Computed values

Compound & Space group & Case & Method & Remark & E_form [eV] \\
\hline
ordered In₀.₆Ga₀.₄As & Cm, no. 8 & neutral indium-on-arsenic antisite (In_As) (site 5 of 5), relative to the pure elements, supercell of 30 atoms & SevenNet-0 (machine-learned potential) & - & 1.2 \\
TaMoN₂ & P-6m2, no. 187 & neutral molybdenum vacancy (V_Mo), relative to the pure elements, supercell of 36 atoms & LDA & doubtful: it includes the strain energy of another functional's geometry & -0.1 \\